We ran PET-MAD-S 1.6 (machine-learned potential) on SiO₂ (Ima2) (biaxial ε∥ = -0.8%, (001) plane) and found that its strain energy Es is 0.809 meV per atom and its mean in-plane stress σ∥ (positive = tensile) is -0.929 GPa. We ran HSE06 on Sb₂Se₂Te (R3m) (biaxial ε∥ = -2%, (0001) plane) and found that its theoretical E_gap is 0.39 eV.